gaseous SF4Br⁺ (singlet, in loosely held pieces, cation of: bromotetrafluorosulfur) was studied in ωB97X-D3(BJ), where its minimum S-F distance equals 1.516 Å and its d(S–Br) equals 3.924 Å.

Within ωB97X-D3(BJ), gaseous SF5Br⁻ (doublet, anion of: bromopentafluorosulfur) is found to have a shortest S–F bond length (central atom to ligand) of 1.604 Å, a center-to-ligand d_max(S–F) of 1.668 Å, a d(S–Br) of 2.685 Å, a smallest Br–S–F bond angle of 93 degrees, a largest Br–S–F bond angle of 180 degrees and a minimum F-S-F angle of 87 degrees.

gaseous SF3Br⁺ (doublet, cation of: bromotrifluorosulfur) was studied in ωB97X-D3(BJ), where its shortest S–F bond length (central atom to ligand) equals 1.511 Å, its center-to-ligand d_max(S–F) equals 1.521 Å, its d(S–Br) equals 3.016 Å, its smallest Br–S–F bond angle equals 84 degrees, its largest Br–S–F bond angle equals 177 degrees and its minimum F-S-F angle equals 98 degrees.